## Sb2S3, sheet, +2.4% biaxial strain in its plane
PBE results
electron affinity (EA): 4.6 eV

## RuAsP [Pmn2_1, No. 31], -0.75% uniaxial strain parallel to [001]
PET-MAD-S 1.6+D3(BJ) (machine-learned potential) results
elastic strain energy: 0.944 meV atom⁻¹
applied uniaxial stress (σ > 0 for tension): -2.681 GPa

## Si2GeSn [P3m1], -1.5% uniaxial strain along [11-20]
LDA results
mean atomic volume: 23 Å³ per atom

## ZrMoSi4 [P2], +1.6% biaxial strain in the (010) plane
MACE-MPA-0 (machine-learned potential) results
elastic strain energy: 7.656 meV atom⁻¹
average in-plane stress (tensile positive): 4.974 GPa